Simulation summary

- TiTa₃Nb₂ intermetallic (space group #65), face: (1 1 0): PBEsol weighted surface energy γ̄ (Wulff shape) 2.43 J/m2, Wulff shape flatness 1.01, elongation of the Wulff shape 1, ECS sphericity 0.96, nanoparticle formation energy (size 5 nm) 0.360 eV per atom, area fraction of {110} facets in the Wulff shape 7 %
- PrAsO₃ (space group #14): r2SCAN+rVV10 (remark: 4f moments left out) magnetic moment per atom 0.00 Bohr magnetons per atom
- Zr₃Ni₂Zn₉ intermetallic (space group #71): r2SCAN magnetic moment per atom 0.00 Bohr magnetons per atom
- double perovskite IrSm₂LiO₆, (100) surface: r2SCAN surface energy σ 1.23 J/m2
- half-Heusler BiMgLi, (110) surface: r2SCAN r2SCAN molecular adsorption energy of H₂ -0.09 eV
- TiNiSi-type CoMnGe, (201) surface: r2SCAN surface energy σ 1.58 J/m2
- Mg₂Au₃ intermetallic (space group #139): r2SCAN modulus of rigidity 30 GPa, tensile modulus 82 GPa
- ordered Pd₃Sb₀.₀₆₂₅P₀.₉₃₇₅ (space group #8), nonmagnetic calculation: r2SCAN ΔH_f -0.49 eV per atom
- TaLiTeO₆ (space group #146): r2SCAN+rVV10 cell volume per atom 11.2 Å³/atom
- YIrGa₃ intermetallic (space group #62): r2SCAN density 8.74 g/cm^3, E_hull (compound itself excluded from the hull) 58 meV atom⁻¹, E_coh 4.67 eV per atom, total density of states (TDOS) at E_F 0.32 per eV per atom
- alpha-CaZn₂P₂O₈: an estimate of Ce³⁺'s light (r2SCAN+U ΔSCF and a learned potential's force constants) estimated ΔE_Stokes(Ce³⁺) 0.25 eV, estimated FWHM of each of the two Ce³⁺ emission bands at room temperature 201 meV
- Sr2PtAgSn2 (space group Pmc21): r2SCAN+rVV10 cell volume per atom 25.3 Å³/atom
- kotoite-type Mn₃B₂O₆: HSE06 maximum local magnetic moment 4.26 μ_B, saturation magnetic polarisation J_s 0.00 T, energy of the lowest non-ferromagnetic order relative to the ferromagnetic state -26 meV per magnetic atom
- Hf₁₅NbO₃₂ (hafnium niobium oxide) (space group #1): r2SCAN modulus of rigidity 102 GPa, tensile modulus 263 GPa
- Hf₂TiN₂ (hafnium titanium nitride) (space group #71), (001) surface: r2SCAN surface energy σ 1.62 J/m2
- Hf₂AuAl₃ intermetallic (space group #166): r2SCAN B_0 142 GPa
- RaMn₂P₂ (radium manganese phosphide) (space group #139): r2SCAN magnetic moment per atom 0.00 Bohr magnetons per atom
- MgGa2SiN4 (space group I-42m): an optimally tuned hybrid with spin-orbit coupling calculated energy band gap 4.76 eV
- Zn₁₆PSe₁₅ (space group #8): r2SCANh density 5.21 g/cm^3, E_hull (compound itself excluded from the hull) 45 meV atom⁻¹
- B3 BeTe, face: (0 0 1): r2SCAN surface energy of the most stable (001) termination 0.566 J/m2
- Mg31WC48 (space group Cm): r2SCAN modulus of rigidity 69 GPa, tensile modulus 174 GPa
- YTaC₂ (yttrium tantalum carbide) (space group #166): r2SCAN elongation of the Wulff shape 1.04, Wulff shape flatness 1, surface area fraction of the dominant form on the equilibrium crystal shape 100 %, weighted surface energy γ̄ (Wulff shape) 1.314 J/m2, nanoparticle formation energy (size 5 nm) -0.471 eV per atom, ECS sphericity 0.81
- Nb₄CrCu₈Y₃Sr₈O₃₂ (space group #1): r2SCAN+U density 5.81 g/cm^3, E_hull (compound itself excluded from the hull) 53 meV atom⁻¹
- Pd₂ZrIn intermetallic (space group #225): r2SCAN density 9.75 g/cm^3, E_hull (compound itself excluded from the hull) -28 meV atom⁻¹, E_coh 4.82 eV per atom, total density of states (TDOS) at E_F 0.66 per eV per atom